Simulation summary

melt-quenched amorphous InGaZnO<sub>4</sub> (quench rate 270 K/ps), Ga atom (bonded to 4 O; 3.94 Å from the defect) at an O vacancy (charge 0; the missing O was bonded to 2 In and 1 Ga; nearest metals In at 1.7 Å, In at 1.8 Å, Ga at 2.4 Å, Ga at 3.5 Å and In at 3.7 Å) by LAK on r²SCAN geometries (remark: such values missed their lab check; a learned potential made the glass; includes a lasting rearrangement of the glass; the sign means little, as η is near 1) -> ⁷¹Ga C_Q -9.7 MHz
amorphous phase of GeS<sub>2</sub>, reaction Ge-S + HF → Ge-F + H-S of one molecule with one Ge-S bond, one bond chosen for product stability, 2.14 Å long, coordination 3 S at the attacked Ge and 2 Ge at the leaving S, angle at that S 100° by rev-vdW-DF2 on r²SCAN+rVV10 geometries (remark: the same calculation in r2SCAN+rVV10 missed its lab check on reaction energies; a learned potential made the glass; the molecule splits at another bond first; the attacked bond doesn't fully break) -> ΔE<sub>r</sub> with respect to the isolated gas molecule and the empty glass host (exothermic if < 0) -0.69 eV
bare (110) face of tungsten, reaction Mo(MeCp)(CO)2(NO) → O* + C8H7MoNO2* (Mo(MeCp)(CO)2(NO) = dicarbonyl(methylcyclopentadienyl)(nitrosyl)molybdenum), at a gas pressure of 10 Pa, in a 1.13 nm² simulation cell by transition-state theory on rev-vdW-DF2//r²SCAN+rVV10 (remark: this method missed its lab check on sticking probabilities; an upper limit; no saddle was found) -> log10 of the reactive sticking coefficient at 250 °C 0.0
the aqueous cleavage of the Si-O bond of Si(OSiH3)(OH)2-OSiH3 (a cluster model of SiO2) by NH2OH (by its O), 3 further explicit waters, etchant at 1 mol/L, associative path by PBE0-D3(BJ)/SMD//B3LYP-D4 (remark: this method missed its lab check) -> Gibbs free energy barrier at 25 °C (largest rise from the reactants or any preceding minimum) 88.1 kJ mol⁻¹, log10 of the Eyring rate constant per bond (s⁻¹) at 25 °C and 1 M etchant -2.6
gas-phase reaction GeCl3(NiPr2) → GeCl3(NHiPr) + propene by PBE0-D3(BJ) (remark: not checked against measurements) -> ΔrH(298 K) 72.5 kJ mol⁻¹, reaction entropy at 298 K and 1 bar 195 J/(mol K)
interstitial H in a non-crystalline In-Ga-Zn mixed oxide (In:Ga:Zn = 1:4:1 by moles of metal), averaged over all O with 2 Ga and 1 Zn nearest neighbours by r2SCAN (remark: a learned potential made the glass; not checked against measurements) -> ΔE vs the average O site for the +1 charge state -0.02 eV
ordered In<sub>0.125</sub>Al<sub>0.875</sub>N (Cm), Hf<sub>In</sub>, ordered alloy by HSE06 (remark: a further charge may be stable; this method missed its lab check) -> most positive stable charge state 1 e, minimum stable charge state 0.00 e
single substitutional Cl impurity in the surface plane of Mo(100), off-site relaxation of Cl by rev-vdW-DF2 (remark: this method missed its lab check on pure metals; run without spin, though it may be magnetic; metastable, as the impurity lies lower away from the site) -> substitution energy of Cl for Mo (Cl referenced to gas-phase HCl minus ½ H<sub>2</sub>, Mo to solid Mo) -1.16 eV, segregation energy relative to the equivalent site 4.6 Å below the surface (negative if this site is favored) -5.10 eV
gas-phase dissociative electron attachment e⁻ + GeMeF → GeF⁻ + CH3 by PBE0-D3(BJ)//ωB97X-D3(BJ) (remark: not checked against measurements) -> thermodynamic threshold (T = 0 K) 1.69 eV
gas-phase reaction TaCl5(C2H4) → TaCl5 + C2H4 by CCSD(T)//PBE0-D3(BJ) (remark: not checked against measurements) -> bond dissociation enthalpy at 298 K 25.0 kJ mol⁻¹
a single Co adatom on bare MgO(100) by r²SCAN+rVV10 -> shortest adatom–O bond length at the global-minimum site 1.90 Å, z<sub>ad</sub> − z<sub>top</sub>(clean) at the lowest-energy site 1.99 Å, Bader charge in the most favourable adsorption site -0.11 e, adatom spin moment magnitude (Hirshfeld) at the preferred adsorption site 2.82 Bohr magnetons
dried non-crystalline SiO<sub>2</sub> with strained, surface-exposed Si and free OH at an areal density of 1.4 nm⁻², Hf atom (in C6H16HfN2; bonded to 2 N, and to 3 O of the surface) of reacted Hf(NEtMe)4 (split into C6H16HfN2 (on O and Si) and 2 × C3H8N (on Si)), adsorbate coverage of 0.69 per nm² by r²SCAN ΔSCF on r²SCAN+rVV10 geometries (remark: its lab check passed, but had no case like this; one small patch, and a learned potential made the glass; the surface is metastable, as it has a lower form; its calibration, in a metal, may not carry over; other products may be lower; less sure for a transition metal in a compound) -> E<sub>B</sub>(Hf 4f7/2) (adsorbate-free surface E<sub>vac</sub> = 0, calibrated to one experimental line) 21.35 eV